First-principles data

Crystal, System, Theory, Remark, "d(Cl_mol···H_inh), shortest [Å]", "d(Hf_mol···O_inh), shortest [Å]", Height of the precursor Hf atom above the topmost heavy atom of the undisturbed layer [Å], Q_Bader(adsorbate) [e]
amorphous HfO₂ surface with an OH density of 6.7 nm⁻², "HfCl4 adsorbed on a full inhibitor layer of butyltrihydroxysilane (bound by Si(nBu)(OH)3 + OH* → SiC4H11O3* + H2O; 4.2 per nm²), less one molecule per cell,, 1.19 nm² of surface per supercell", r2SCAN+rVV10, one patch of a glass that a learned potential made; the reference layer relaxed to a lower form, 2.05, 2.30, -1.5, -0.04